{"compound": "3-fold VO beside the dopant in Si-doped HfO2 (3.5 nm) on SiO2 (3.2 nm)", "method": "VASP (PBEsol, Makov-Payne)", "Eb [eV]": 0.855, "MW [V]": 4.48, "base-10 logarithm of the retention time t_ret in s": 6.62, "log₁₀ of the erasing time in s": -0.993}